ZnAl7 in P4/mmm was studied in PET-OMAD-S (machine-learned potential), where its ΔEf equals 0.01 eV/atom.

TiNiSi2 in P4/mmm (-0.75% isotropic strain within the (010) plane) was studied in SevenNet-l3i5 (machine-learned potential), where its atomic volume equals 12.8 A^3/atom.